First-principles data

non-crystalline SiO2 carrying 4.1 OH per nm² of surface, O atom (in C7H6O; bonded to C, and to Si of the surface; accepting an H bond from O) of reacted benzaldehyde (inserted into a surface Si-O bond), surface concentration Γ = 0.69 nm⁻²
functional: HSE06 ΔSCF on r2SCAN+rVV10 geometries
remark: its lab check passed, but had no case like this; one small patch, and a learned potential made the glass; the surface is metastable, as it has a lower form; other products may be lower
O 1s binding energy (referenced to the vacuum level of the adsorbate-free surface, calibrated to one measured line): 538.42 eV
O 1s relative binding energy (substrate line set to zero): 0.25 eV